First-principles data

We ran r²SCAN with HSE06 band edges on La on Ba's site in Ba4Sn3O10 (I4/mmm) (site 4e at 0 0 0.3, in the growth that favours it most) (remark: further charges may be stable) and found that its ΔE_f(q = +1) with the Fermi energy at the VBM is -2.60 eV and its ΔE_f(q = 0) with the Fermi energy at the VBM is 0.51 eV. We ran r²SCAN with HSE06 band edges on N(W) in WN2 (Fd-3m) (at the chemical potentials of the host's decomposition phases) (remark: further charges may be stable; From another starting structure this defect rearranged the whole cell, so a lower form exists, its energies are upper limits, and its levels may be wrong) and found that its ΔE_f(q = +3) with the Fermi energy at the VBM is 2.59 eV and its ΔE_f(q = +2) with the Fermi energy at the VBM is 3.77 eV.